orthorhombic hafnium dioxide (HfO2) (Pca21, orthorhombic), Mg_Hf–Ta_Hf | r2SCAN (remark: some electrons of Mg_Hf–Ta_Hf(-5) may be the host's own; Mg_Hf–Ta_Hf(-5) may not be converged) | metastable transition level ε(4-/5-) measured from the VBM 4.65 eV